Calculated properties

At the r²SCAN level, the (100) surface of Sc3Co2Si4 [C2/m] (ending in Si over Sc) shows an E$_{vac}$ − E$_{F}$ of 3.65 eV.

According to r²SCAN, a (0001)-oriented surface of Ti2 W5 [R$\bar{3}$m] (outermost layer Ti, subsurface W) has an E$_{vac}$ − E$_{F}$ of 3.57 eV.

According to r²SCAN, a (100)-oriented surface of Co1 Ge1 Ta1 [Pnma] (outermost layer Ta, subsurface Co) has an E$_{vac}$ − E$_{F}$ of 4.02 eV.

At the r²SCAN level, a (001)-oriented surface of perovskite calcium iridate (outermost layer 2 O, subsurface O) shows an E$_{vac}$ − E$_{F}$ of 4.53 eV.

At the r2SCAN+rVV10 level, a (100)-oriented surface of As3 La4 [I$\bar{4}$3d] (outermost layer a half-occupied layer of As, subsurface 2 La) shows an E$_{vac}$ − E$_{F}$ of 2.84 eV.

According to r²SCAN, the (10-10) surface of Sc5Ga3 [P63/mcm] (ending in ScGa over Sc) has an E$_{vac}$ − E$_{F}$ of 3.64 eV.

According to r²SCAN, a (0001)-oriented surface of Cu1 Ge1 P1 Se1 [R3m] (outermost layer P, subsurface Ge) has an E$_{vac}$ − E$_{F}$ of 5.06 eV.

According to r²SCAN, a (001)-oriented surface of Au3 La3 Mg2 Sn1 [Amm2] (outermost layer 2 Au, subsurface La) has an E$_{vac}$ − E$_{F}$ of 3.63 eV.

According to r²SCAN, a (101)-oriented surface of Pd2 Ru1 Y3 [P4/mmm] (outermost layer YPd, subsurface YRu) has an E$_{vac}$ − E$_{F}$ of 3.30 eV.

At the r2SCAN+rVV10 level, the (10-10) surface of La5Sb3Br [P63/mcm] (ending in La over La and Sb) shows an E$_{vac}$ − E$_{F}$ of 2.90 eV.

According to r²SCAN, a (101)-oriented surface of Be1 Mg1 P4 Si2 [I$\bar{4}$] (outermost layer a half-occupied layer of Mg, subsurface P and Si) has an E$_{vac}$ − E$_{F}$ of 4.67 eV.

At the r²SCAN level, a (10$\bar{1}$1)-oriented surface of Hf2 Ru3 Sb2 [R3m] (outermost layer Sb, subsurface Ru, Hf, Ru, Sb and Ru) shows an E$_{vac}$ − E$_{F}$ of 4.35 eV.

At the r²SCAN level, a (0001)-oriented surface of AlB2-type BaGa$_{2}$ [P6/mmm] (outermost layer Ba, subsurface 2 Ga) shows an E$_{vac}$ − E$_{F}$ of 2.86 eV.

At the r²SCAN level, a (110)-oriented surface of half-Heusler MgAuSn (outermost layer MgAuSn, subsurface MgAuSn) shows an E$_{vac}$ − E$_{F}$ of 4.37 eV.

According to r²SCAN, a (100)-oriented surface of Cu7 La1 O12 [Im$\bar{3}$] (outermost layer a half-occupied layer of O, subsurface 2 O and 4 Cu) has an E$_{vac}$ − E$_{F}$ of 6.32 eV.

At the r²SCAN level, the (100) surface of B2 LaMg [Pm-3m] (ending in Mg over La) shows an E$_{vac}$ − E$_{F}$ of 3.48 eV.

At the r²SCAN level, a (11$\bar{1}$)-oriented surface of Ga1 O4 Ru1 [P2$_{1}$/c] (outermost layer O, subsurface GaRuO$_{2}$) shows an E$_{vac}$ − E$_{F}$ of 6.67 eV.

According to r²SCAN, a (100)-oriented surface of copper aluminate spinel (outermost layer 2 O, subsurface 2 Al and 2 O) has an E$_{vac}$ − E$_{F}$ of 6.33 eV.

According to r2SCAN+rVV10, a (001)-oriented surface of Mo1 O2 Sn1 [C2/m] (outermost layer Sn, subsurface O) has an E$_{vac}$ − E$_{F}$ of 3.82 eV.

At the r²SCAN level, a (100)-oriented surface of Dy3 In1 N1 [Pm$\bar{3}$m] (outermost layer DyIn, subsurface Dy$_{2}$N) shows an E$_{vac}$ − E$_{F}$ of 3.17 eV.

According to r²SCAN, a (001)-oriented surface of La2 Ni1 Rh1 Zn4 [Amm2] (outermost layer La, subsurface 2 Zn and Ni) has an E$_{vac}$ − E$_{F}$ of 2.59 eV.

At the r²SCAN level, a (11$\bar{2}$0)-oriented surface of Al3 Co2 Cu1 Zr3 [P$\bar{6}$2m] (outermost layer Zr, subsurface Co$_{2}$Cu) shows an E$_{vac}$ − E$_{F}$ of 3.84 eV.

According to r²SCAN, a (0001)-oriented surface of Mg1 Y3 Zn4 [R$\bar{3}$m] (outermost layer a half-occupied layer of Zn, subsurface Y) has an E$_{vac}$ − E$_{F}$ of 3.20 eV.

At the r²SCAN level, a (10$\bar{1}$1)-oriented surface of Cr1 Nb4 S8 [P6$_{3}$/mmc] (outermost layer a half-occupied layer of S, subsurface Cr, 2 S, 2 S and 4 Nb) shows an E$_{vac}$ − E$_{F}$ of 5.38 eV.